At the r²SCAN level, O vacancy with 2 added H atoms near the amorphous HfO2/amorphous In2O3 interface (0.0 Å deep in a-HfO2, measured from interface 1) (remark: one site in one model; a lower structure may be missing; the passivant doesn't stay bonded at the defect; a nearby site is lower; a lower state of another sort isn't counted; its depth differs with its charge; not checked against measurements) shows a binding energy (positive if bound) relative to 2 separate atoms of interstitial H 5.4 Å into the amorphous HfO2, Fermi level at the VBM of amorphous In2O3 of 0.18 eV, a binding energy, positive = bound, referenced to 2 separate H interstitial atoms 5.4 Å into the amorphous HfO2, at E_F = E_mid(a-In2O3) of 0.18 eV and a binding energy (positive if bound) relative to 2 separate atoms of interstitial H 5.4 Å into the amorphous HfO2, Fermi level at the CBM of amorphous In2O3 of 0.18 eV.